Crystal	Symmetry	Functional	Remark	Mg3CdF8–Mg3CdH8 mixing energy (Cmmm endmembers as reference) [meV/atom]
Mg3CdH2F6	C2/m	DFT-PBE	doubtful: it includes the strain energy of another functional's geometry	-30.97